Simulation summary

We ran HSE06 hybrid DFT on L12 Pt3Ti (space group Pm-3m) (remark: without LO-TO splitting) and found that its highest-frequency Γ mode without LO–TO splitting is 174 cm-1. We ran DFT-LDA on Cd2ZnSeTe2 (space group Cmc21) (remark: doubtful: it includes the strain energy of another functional's geometry) and found that its formation enthalpy is -0.41 eV atom⁻¹. When monoclinic CaClI (space group C2/m) (uniaxial [001] strain of +1.5%) is calculated with SevenNet-l3i5+D3(BJ) (machine-learned potential), the energy relative to the unstrained structure is 0.622 meV/atom and the σ (uniaxial, tension positive) is 0.397 GPa. We ran HSE06 hybrid DFT on LiAgIn2Se2S2 (space group C2) and found that its highest Γ-point phonon frequency of the simulation cell is 333.2 cm-1 and its formation energy referenced to the I-4 phases of LiAgIn2S4 and LiAgIn2Se4 is 3.548 meV/atom.